GaAlN2 (space group R-3m), (11-20)-oriented surface, d_slab = 8.8 Å; PBE+D3(BJ) (remark: doubtful: it includes the strain energy of another functional's geometry); surface energy 2.96 J/m2
HfCoNiSi2 (space group I-4m2), (100)-oriented surface, d_slab = 5.5 Å; DFT (PBEsol); surface energy 2.65 J/m2
FeNiAs4 (space group R-3m), (11-20)-oriented surface, d_slab = 8.2 Å; RPBE (remark: doubtful: it includes the strain energy of another functional's geometry); surface energy 0.38 J/m2
InAlAsSb (space group P3m1), (11-20)-oriented surface, d_slab = 6.4 Å; DFT (PBE) (remark: doubtful: it includes the strain energy of another functional's geometry); surface energy 0.35 J/m2
RuIr (space group R-3m), (10-11)-oriented surface, d_slab = 7.0 Å; PET-OMat-S (machine-learned potential); surface energy 2.78 J/m2
hexagonal WSi2 (space group P6222), (0001) surface, 11.0 Å film; RPBE (remark: doubtful: it includes the strain energy of another functional's geometry); surface energy 1.78 J/m2
FeCoPd (space group I4mm), (100) surface, 7.2 Å film; DFT (PBEsol) (remark: doubtful: it includes the strain energy of another functional's geometry); surface energy 2.21 J/m2
SiO2 (space group Cc), (010) surface, 8.7 Å film; PET-MAD-S 1.6 (machine-learned potential); surface energy 1.94 J/m2; vs experiment: SiO2 (amorphous): mean surface energy 0.27 J/m² (surface enthalpy)
rutile GeO2 (space group P42/mnm), (001) surface, 10.2 Å film; DFT (PBE); surface energy 1.96 J/m2
body-centered tetragonal zinc monoxide, (100)-oriented surface, d_slab = 8.3 Å; DFT-LDA; surface energy 0.82 J/m2
zirconium(III) nitride (space group P63/mmc), (10-10)-oriented surface, d_slab = 11.0 Å; DFT (PBEsol); surface energy 1.75 J/m2
Au2AgPd (space group P-6m2), (11-20)-oriented surface, d_slab = 7.2 Å; DFT (PBE); surface energy 1.07 J/m2